Task: estimate the B3LYP-D4/C-PCM result for the reaction in water in which H₂SO₅ oxidizes the Si–C bond of SiF₃-CH₃ (a molecular model of an organosilicate low-k material) (stepwise oxidation by 1 molar preassociated etchant with 3 added explicit waters) (remark: this method missed its lab check; B3LYP-D4 and ωB97M-V disagree, so the saddle may be misplaced).
Answer: Gibbs energy rise at 25 °C (between the two points that set ωB97M-V's barrier) 124.9 kJ/mol

Task: estimate the harmonic transition-state theory on r²SCAN+rVV10//rev-vdW-DF2 result for the reaction Ni(dmap)2* → Ni(CH3N(CH2)CH2CH(CH3)O)(dmap)* + H* on Ni(111) (dmap: 1-dimethylamino-2-propoxide) (remark: the same calculation in rev-vdW-DF2 missed its lab check on barriers).
Answer: log10 of the forward rate constant in s⁻¹ (200 °C) 4.8, log10 of the forward rate constant in s⁻¹ (300 °C) 6.2, log10 of the forward rate constant in s⁻¹ (400 °C) 7.2 and log10 of the reaction probability per collision from the gas (300 °C) 0.0